Calculated properties

Calculations on the (02$\bar{2}$1) surface plane of Ba$_{2}$TiVS$_{6}$ (P$\bar{3}$m1) with r²SCAN yield a specific surface energy of 0.36 J/m².
Calculations on the (40$\bar{1}$) surface plane of Sn$_{2}$Te$_{5}$ (C2/m) with r²SCAN+rVV10 yield a specific surface energy of 0.30 J/m².
With r²SCAN, we obtain for the (112) surface plane of La$_{2}$Ni$_{3}$IrGe$_{4}$ (P4mm) (treated as non-magnetic) a specific surface energy of 1.23 J/m².
Calculations on the (103) surface plane of La$_{2}$Cu$_{5}$Ga$_{3}$ (P4mm) with r²SCAN yield a specific surface energy of 1.07 J/m².
Calculations on the (101) surface of GeTe2 (I-42d) with r²SCAN+rVV10 (remark: may be polar) yield a specific surface energy of 0.48 J/m².
With r²SCAN, we obtain for the (100) surface plane of Mo$_{5}$Ge$_{3}$ (I4/mcm) a specific surface energy of 1.74 J/m².
Calculations on the (110) surface plane of CaMoO$_{4}$ (calcium molybdate) (C2/m) with r²SCAN yield a specific surface energy of 0.27 J/m².
Calculations on the (103) surface of SrMg6In2 (P4/mmm) with r²SCAN yield a specific surface energy of 0.74 J/m².
Calculations on the (100) surface plane of Y$_{2}$CuO$_{4}$ (Cmce) with r²SCAN yield a specific surface energy of 1.38 J/m².
Calculations on the (010) surface plane of AgCdAlTe$_{3}$ (Cm) with r²SCAN+rVV10 yield a specific surface energy of 0.37 J/m².
Calculations on the (100) surface plane of CaPd$_{4}$As$_{2}$ (P4$_{2}$/mnm) with r²SCAN yield a specific surface energy of 1.14 J/m².
With r²SCAN+rVV10, we obtain for the (110) surface plane of Cu$_{6}$TaNbTe$_{8}$ (P$\bar{4}$m2) a specific surface energy of 0.56 J/m².
Calculations on the (001) surface of La2Ni7Al3 (P2/m) (no spin) with r²SCAN+rVV10 yield a specific surface energy of 1.57 J/m².
With r²SCAN+rVV10, we obtain for the (010) surface plane of CsSmCdSe$_{3}$ (Cmcm) a specific surface energy of 0.31 J/m².
With r²SCAN, we obtain for the (011) surface plane of Ca$_{7}$BiZr$_{8}$(BO$_{3}$)$_{16}$ (P$\bar{1}$) a specific surface energy of 0.85 J/m².
With r²SCAN, we obtain for the (103) surface plane of BaMnCuAs$_{2}$ (P4/nmm) a specific surface energy of 0.59 J/m².